First-principles data

1. LuCdSn in F-43m, no. 216: PBEsol lowest Γ-point phonon frequency excluding acoustic modes (imaginary reported as negative) 108.7 cm⁻¹
2. YGa4AlN6 in Cm: PBE lowest Γ-point phonon frequency excluding acoustic modes (imaginary reported as negative) 136.7 cm⁻¹, ε_∞ (isotropic average) 5.985, n_avg (long-wavelength limit, mean over directions) 2.446
3. stannic oxide in C222_1, no. 20: r²SCAN lowest Γ-point phonon frequency excluding acoustic modes (imaginary reported as negative) -61.91 cm⁻¹, ε_∞ (isotropic average) 2.733, n_avg (long-wavelength limit, mean over directions) 1.653 [expt.: SnO2 (P42/mnm): refractive index = 1.997 (at 589 nm); SnO2 (rutile, P42/mnm): electronic permittivity = 3.92 (low temperature)]
4. yttrium orthoaluminate in R-3c, no. 167, +0.5% biaxial strain in the (0001) plane: PET-MAD-S 1.6 (machine-learned potential) lowest Γ-point phonon frequency excluding acoustic modes (imaginary reported as negative) 57.05 cm⁻¹
5. BaZrIr6Si4 in P6/mmm, no. 191: MACE-MPA-0 (machine-learned potential) lowest Γ-point phonon frequency excluding acoustic modes (imaginary reported as negative) -78.45 cm⁻¹
6. CuInSe2 in P3m1: PBEsol lowest Γ-point phonon frequency excluding acoustic modes (imaginary reported as negative) 28.45 cm⁻¹
7. LiInF4 in R-3m, no. 166: PET-MAD-S 1.6+D3(BJ) (machine-learned potential) lowest Γ-point phonon frequency excluding acoustic modes (imaginary reported as negative) -102.7 cm⁻¹
8. Hf2TiCN2 in I4mm, no. 107: MACE-MPA-0 (machine-learned potential) lowest Γ-point phonon frequency excluding acoustic modes (imaginary reported as negative) 118.5 cm⁻¹